[r2SCAN+D3(BJ)] MgCd5S6 [R3], Cu(Cd) defect (site 3 of 3), 1-in-20 replacement: net magnetic moment of the simulation cell (spin only) = 1 μB, maximum site-projected spin moment = 0.450 μB
[v2-sregTM] LiH2N, Ni(Li) defect in a sheet, 12.5% Ni doping: net magnetic moment of the simulation cell (spin only) = 1 μB, maximum site-projected spin moment = 0.899 μB
[DFT-PBEsol] CaTiGeO5 [C2/c], Ga(Ge) defect, 1-in-4 replacement: net magnetic moment of the simulation cell (spin only) = 1 μB, maximum site-projected spin moment = 0.155 μB
[DFT-r2SCAN] scheelite-type LiScF4, O(F) defect, 1-in-16 replacement: net magnetic moment of the simulation cell (spin only) = 1 μB, maximum site-projected spin moment = 0.826 μB
[MS-PBEl] VPd9Sn2 [P4/mmm], Si(Sn) defect, 1-in-4 replacement (remark: doubtful): net magnetic moment of the simulation cell (spin only) = 2.361 μB
[r2SCAN+rVV10] Fe5Ge3 [P63/mcm], Co substituting for Fe (8-fold site), 1 in 20 (remark: doubtful: the cells may differ in a second way, such as a distortion that only some of them made, so their differences needn't come from the stated change): net magnetic moment of the simulation cell (spin only) = 44 μB
[rMS-RPBEl] In4Al3PAs6 [R3m], Ti(In) defect (site 1 of 4), 1-in-12 replacement: net magnetic moment of the simulation cell (spin only) = 1 μB, maximum site-projected spin moment = 0.835 μB
[TASK] beta-SeO2 [Pmc2_1], Ir(Se) defect (site 2 of 2), 1-in-8 replacement: net magnetic moment of the simulation cell (spin only) = 0.999 μB, maximum site-projected spin moment = 0.524 μB